DFT (r2SCAN) gives Hf on Nb's site in amorphous Ni60Nb40 (mean over sites) (remark: this method missed its lab check; a learned potential made the glass; only 2 sites gave a value; sites were chosen for an easy hop of the host's atom) a Q − Q_self for the vacancy hop, with Nb as the self-diffusing atom (barrier difference less binding) of -0.45 eV.